Calculated properties

compound, symmetry, case, theory, remark, formation enthalpy [eV]
VSe2H, -, "neutral Se vacancy in a sheet, 48-atom cell, from the pure elements", PET-OMat-S (machine-learned potential), -, 1.4
ZrCo4Au, F-43m, "Co_Au⁰ defect, relative to the pure elements, supercell of 24 atoms", r2SCAN+rVV10, -, 0.6
TiCu6GeSe8, I-4m2, "Va_Se⁰ defect (next to 3 Cu and 1 Ti), relative to the pure elements, supercell of 32 atoms", LDA, doubtful: it includes the strain energy of another functional's geometry, 2.5
Ta3Mo, P4/nmm, "Va_Ta⁰ defect (next to 4 Mo and 10 Ta), 32-atom cell, Ta-rich growth conditions", HSE06, doubtful: it includes the strain energy of another functional's geometry, 4.5